Crystal	System	Method	Remark	Result
HfO2 in non-crystalline form	reaction Hf-O + NH3 → Hf-NH2 + H-O of one molecule with one Hf-O bond, at one 3.55 Å bond picked for a low transition state, with the attacked Hf bonded to 6 O, and the leaving O to 3 Hf at angles of 85°, 95° and 126° to the bond, in the product	r2SCAN+rVV10	a learned potential made the glass; other bonds change too; the attacked bond doesn't fully break	distance between the attacked Hf and the leaving O 3.38 Å; distance from the molecule-derived N to the attacked Hf site 2.26 Å; separation between the incoming molecule's N and the transferred H 1.90 Å; r(leaving O···transferred H) 0.99 Å
HfSiO4 in non-crystalline form	reaction Hf-O + NH3 → Hf-NH2 + H-O of one molecule with one Hf-O bond, at one 2.07 Å bond picked as typical, with the attacked Hf bonded to 6 O, and the leaving O to 1 Si and 2 Hf at angles of 100° and 141° to the bond, with the molecule beside it, before it reacts	r2SCAN+rVV10	a learned potential made the glass	distance between the attacked Hf and the leaving O 2.08 Å; distance from the molecule-derived N to the attacked Hf site 2.30 Å; separation between the incoming molecule's N and the transferred H 1.02 Å; r(leaving O···transferred H) 2.50 Å
amorphous Hf2Si2O5N2	reaction Hf-O + HF → Hf-F + H-O of one molecule with one Hf-O bond, at one 1.89 Å bond picked as typical, with the attacked Hf bonded to 3 O and 2 N, and the leaving O to 1 Si and 1 Hf at an angle of 157° to the bond, with the molecule beside it, before it reacts	r2SCAN+rVV10	a learned potential made the glass	distance between the attacked Hf and the leaving O 1.89 Å; distance from the molecule-derived F to the attacked Hf site 4.19 Å; separation between the incoming molecule's F and the transferred H 1.00 Å; r(leaving O···transferred H) 3.54 Å
HfAl2O5 in non-crystalline form	reaction Hf-O + H2O → Hf-OH + H-O of one molecule with one Hf-O bond, at one 2.23 Å bond picked as typical, with the attacked Hf bonded to 5 O, and the leaving O to 1 Al and 2 Hf at angles of 100° and 140° to the bond, in the product	r2SCAN+rVV10	a learned potential made the glass; other bonds change too; the molecule falls apart with no barrier	distance between the attacked Hf and the leaving O 3.52 Å; distance from the molecule-derived O to the attacked Hf site 2.04 Å; separation between the incoming molecule's O and the transferred H 1.58 Å; r(leaving O···transferred H) 0.99 Å